Computed values

Crystal & Case & Theory & Result \\
\hline
pair of neutral K and W atoms in vacuum & lowest electronic state found & scalar-relativistic r2SCAN & energy of the HOMO with the atoms 0.3 Å apart -5.86 eV; energy of the HOMO with the atoms 0.35 Å apart -5.62 eV; energy of the HOMO with the atoms 0.4 Å apart -5.27 eV; energy of the HOMO with the atoms 0.45 Å apart -5.23 eV; energy of the HOMO with the atoms 0.5 Å apart -5.34 eV; energy of the HOMO with the atoms 0.6 Å apart -5.72 eV \\
an isolated pair of neutral Cl and V atoms & lowest electronic state found & scalar-relativistic r2SCAN & energy of the HOMO with the atoms 0.2 Å apart -5.74 eV; energy of the HOMO with the atoms 0.25 Å apart -4.89 eV; energy of the HOMO with the atoms 0.3 Å apart -4.53 eV; energy of the HOMO with the atoms 0.35 Å apart -4.50 eV; energy of the HOMO with the atoms 0.4 Å apart -4.57 eV; energy of the HOMO with the atoms 0.45 Å apart -4.94 eV \\
pair of neutral B and Rh atoms in vacuum & lowest electronic state found & scalar-relativistic r2SCAN & energy of the HOMO with the atoms 0.9 Å apart -4.44 eV; energy of the HOMO with the atoms 1 Å apart -5.38 eV; energy of the HOMO with the atoms 1.1 Å apart -5.12 eV; energy of the HOMO with the atoms 1.2 Å apart -4.96 eV; energy of the HOMO with the atoms 1.3 Å apart -4.85 eV; energy of the HOMO with the atoms 1.4 Å apart -4.76 eV \\
an isolated pair of neutral P and Nb atoms & lowest electronic state found & scalar-relativistic r2SCAN & energy of the HOMO with the atoms 1.8 Å apart -4.59 eV; energy of the HOMO with the atoms 2 Å apart -4.85 eV \\
an isolated pair of neutral Ti and Cd atoms & lowest electronic state found & scalar-relativistic r2SCAN & energy of the HOMO with the atoms 2.2 Å apart -3.73 eV; energy of the HOMO with the atoms 2.4 Å apart -3.57 eV; energy of the HOMO with the atoms 2.6 Å apart -3.43 eV \\
pair of neutral Y and Cd atoms in vacuum & lowest electronic state found & scalar-relativistic r2SCAN & energy of the HOMO with the atoms 0.7 Å apart -3.58 eV; energy of the HOMO with the atoms 0.8 Å apart -2.83 eV; energy of the HOMO with the atoms 0.9 Å apart -2.75 eV; energy of the HOMO with the atoms 1 Å apart -2.93 eV; energy of the HOMO with the atoms 1.1 Å apart -3.14 eV; energy of the HOMO with the atoms 1.2 Å apart -3.28 eV \\
pair of neutral Ge and Nb atoms in vacuum & lowest electronic state found & scalar-relativistic r2SCAN & energy of the HOMO with the atoms 0.3 Å apart -3.47 eV; energy of the HOMO with the atoms 0.35 Å apart -3.15 eV; energy of the HOMO with the atoms 0.4 Å apart -3.23 eV; energy of the HOMO with the atoms 0.45 Å apart -3.61 eV; energy of the HOMO with the atoms 0.5 Å apart -4.09 eV; energy of the HOMO with the atoms 0.6 Å apart -4.41 eV \\
pair of neutral Kr and Bi atoms in vacuum & lowest electronic state found & scalar-relativistic r2SCAN & energy of the HOMO with the atoms 1.4 Å apart -3.26 eV; energy of the HOMO with the atoms 1.5 Å apart -3.27 eV; energy of the HOMO with the atoms 1.6 Å apart -3.29 eV; energy of the HOMO with the atoms 1.8 Å apart -3.37 eV; energy of the HOMO with the atoms 2 Å apart -3.47 eV; energy of the HOMO with the atoms 2.2 Å apart -3.58 eV \\